Within r2SCAN, As4Ga8PSb3 (space group #8) is found to have a cell parameter a of 26.92 Å, a unit-cell edge length b of 4.115 Å and a c of 7.129 Å.

The point defect In_Si (site 6 of 8) in GeSi11 (space group #42) (1 in 33) was studied in r2SCAN, where its cell parameter a equals 3.885 Å, its unit-cell edge length b equals 9.433 Å, its c equals 28.56 Å, its average distance from the dopant site to its 4 nearest neighbors equals 2.559 Å and its relative change in mean atomic volume equals 1.495 %.

Within r2SCAN, the point defect Cr_Mg in spinel Mg2O4V (1 in 16) is found to have a cell parameter a of 8.327 Å, an average distance from the dopant site to its 6 nearest neighbors of 2.011 Å and a relative change in mean atomic volume of -0.006 %.

Within r2SCAN, Ni substituting for Ga (site 1 of 2) in Mg3Ga2Si3N8 (space group P-4) (1 in 4) is found to have a cell parameter a of 4.505 Å, a c of 8.493 Å, an average distance from the dopant site to its 4 nearest neighbors of 1.938 Å and a relative change in mean atomic volume of -0.129 %.

The point defect Cu_Co in Co4NbRh (space group #216) (1 in 16) was studied in r2SCAN, where its cell parameter a equals 6.675 Å, its average distance from the dopant site to its 6 nearest neighbors equals 2.385 Å and its relative change in mean atomic volume equals 0.075 %.

The point defect Fe_Al in AlCuPt2 (space group #123) (1 in 8) was studied in r2SCAN, where its cell parameter a equals 3.969 Å, its c equals 3.492 Å, its average distance from the dopant site to its 12 nearest neighbors equals 2.696 Å and its relative change in mean atomic volume equals 0.003 %.

Within r2SCAN, the point defect Ge_As in wurtzite AlAs (space group #186) (1 in 24) is found to have a cell parameter a of 4.007 Å, a c of 6.595 Å, an average distance from the dopant site to its 4 nearest neighbors of 2.439 Å and a relative change in mean atomic volume of 0.231 %.

The point defect P_Se (site 1 of 4) in GaIn3Se4 (space group #187) (1 in 24) was studied in r2SCAN+D3(BJ), where its cell parameter a equals 3.951 Å, its c equals 33.23 Å, its average distance from the dopant site to its 3 nearest neighbors equals 2.361 Å and its relative change in mean atomic volume equals -0.902 %.

The point defect Cu_Co (site 3 of 4) in Co8NbTa3 (space group #156) (1 in 24) was studied in PBEsol, where its cell parameter a equals 4.712 Å, its c equals 7.649 Å, its average distance from the dopant site to its 6 nearest neighbors equals 2.375 Å and its relative change in mean atomic volume equals 0.367 %.

Within PBEsol, TiCrAl4Ga2 (space group P4/mmm) is found to have a cell parameter a of 3.763 Å, a c of 8.384 Å, a density of 4.858 g/cc, an average distance from each atom to its closest neighbor of 2.661 Å, a mean nearest-neighbour (NN) distance of aluminum for a coordination number of 12 of 2.765 Å and a mean nearest-neighbour (NN) distance of gallium for a coordination number of 12 of 2.765 Å.

Au2InLa3Mg3 (space group #189) was studied in r2SCAN, where its cell parameter a equals 7.693 Å, its c equals 4.588 Å, its density equals 7.051 g/cc, its average distance from each atom to its closest neighbor equals 3.056 Å and its closest atom–atom distance equals 2.964 Å.

Within r2SCAN, the point defect Sb_Ge in AuGeLaSr (space group #216) (1 in 8) is found to have a cell parameter a of 7.614 Å, an average distance from the dopant site to its 8 nearest neighbors of 3.371 Å and a relative change in mean atomic volume of 1.199 %.